Computed values

## near-interface B_Si defect on a Si DB site (three N neighbors) in the SiO2/Si3N4 stack, 2.0 Å from interface 1 on the amorphous Si3N4 side
r2SCAN results
remark: one site in one model; shallow levels aren't counted
stable charge across the gap of amorphous Si3N4: 0.00 e